Simulation summary

Q: What does r2SCAN give for LaIrS3 (Cmcm) (temperature: 300)?
A: The ratio of the best direction's lattice thermal conductivity to the worst's at 300 K by the Boltzmann equation in r2SCAN is 2.56, the share of the lattice thermal conductivity that is tunnelling between modes at 300 K by the Boltzmann equation in r2SCAN is 1 % and the share of the heat-carrying phonons' scattering that is by four-phonon collisions at 300 K by the Boltzmann equation in r2SCAN is 6 %.

Task: estimate the r2SCAN result for Na2LiCu3N2 (C2/m) (temperature: 300).
Answer: ratio of the best direction's lattice thermal conductivity to the worst's at 300 K by the Boltzmann equation in r2SCAN 1.45, mean lattice thermal conductivity with one isotope of each element at 300 K by the Boltzmann equation in r2SCAN 2.33 W/(m K), share of the lattice thermal conductivity that is tunnelling between modes at 300 K by the Boltzmann equation in r2SCAN 10 % and share of the heat-carrying phonons' scattering that is by four-phonon collisions at 300 K by the Boltzmann equation in r2SCAN 20 %

Q: What does r2SCAN give for TlYSe2 (R-3m) (temperature: 300)?
A: The ratio of the best direction's lattice thermal conductivity to the worst's at 300 K by the Boltzmann equation in r2SCAN is 1.63, the share of the lattice thermal conductivity that is tunnelling between modes at 300 K by the Boltzmann equation in r2SCAN is 5 % and the share of the heat-carrying phonons' scattering that is by four-phonon collisions at 300 K by the Boltzmann equation in r2SCAN is 23 %.

Task: estimate the r2SCAN result for chalcopyrite silver gallium selenide (temperature: 300).
Answer: ratio of the best direction's lattice thermal conductivity to the worst's at 300 K by the Boltzmann equation in r2SCAN 1.12, share of the lattice thermal conductivity that is tunnelling between modes at 300 K by the Boltzmann equation in r2SCAN 16 % and share of the heat-carrying phonons' scattering that is by four-phonon collisions at 300 K by the Boltzmann equation in r2SCAN 34 %

Task: estimate the r2SCAN+rVV10 result for Na2ThSb2 (P-3m1) (temperature: 300, grain: 50).
Answer: ratio of the best direction's lattice thermal conductivity to the worst's at 300 K by the Boltzmann equation in r2SCAN 1.63, mean lattice thermal conductivity with one isotope of each element at 300 K by the Boltzmann equation in r2SCAN 3.62 W/(m K), share of the lattice thermal conductivity that is tunnelling between modes at 300 K by the Boltzmann equation in r2SCAN 1 %, share of the heat-carrying phonons' scattering that is by four-phonon collisions at 300 K by the Boltzmann equation in r2SCAN 7 % and share of the lattice thermal conductivity in r2SCAN with dispersion forces at 300 K that is left in grains of 50 nm 47 %

Q: What does r2SCAN give for hexagonal LiZnSb (P63mc)?
A: The ratio of the best direction's lattice thermal conductivity to the worst's at 300 K by the Boltzmann equation in r2SCAN is 1.18, the lattice thermal conductivity in its worst direction at 300 K by the Boltzmann equation in r2SCAN is 1.98 W/(m K), the mean width of the phonons, as a share of their frequency, at 300 K by the Boltzmann equation in r2SCAN is 6.2 %, the lattice thermal conductivity in its best direction at 300 K by the Boltzmann equation in r2SCAN is 2.34 W/(m K), the free path beyond which half of the heat is carried at 300 K by the Boltzmann equation in r2SCAN is 11.0 nm and the mean lattice thermal conductivity with one isotope of each element at 300 K by the Boltzmann equation in r2SCAN is 2.11 W/(m K).

Task: estimate the r2SCAN result for Mg2NF (I41/amd).
Answer: ratio of the best direction's lattice thermal conductivity to the worst's at 300 K by the Boltzmann equation in r2SCAN 1.47, lattice thermal conductivity in its worst direction at 300 K by the Boltzmann equation in r2SCAN 11.06 W/(m K), mean width of the phonons, as a share of their frequency, in r2SCAN at 300 K 2.0 %, lattice thermal conductivity in its best direction at 300 K by the Boltzmann equation in r2SCAN 16.24 W/(m K), free path beyond which half of the heat is carried at 300 K by the Boltzmann equation in r2SCAN 59.9 nm and mean lattice thermal conductivity with one isotope of each element at 300 K by the Boltzmann equation in r2SCAN 14.82 W/(m K)